- reaction SiH4* → SiH3* + H* on Si-terminated CoSi2(111) precovered with 2.7 Me-amd per nm², 1.49 nm² cell, Me-amd: N,N'-dimethylacetamidinate: rev-vdW-DF2 (remark: the layer has a lower arrangement that the search missed; counts from the reactant's rearranged layer) silicon-hydrogen distance in the activated complex (bond being broken) 1.69 angstrom, rigid-slab imaginary frequency at the first-order saddle point, given as a positive number 248 cm⁻¹, net Bader charge of the adsorbate at the transition state -0.40 e, ΔE_ZPE‡ for the forward reaction -0.05 eV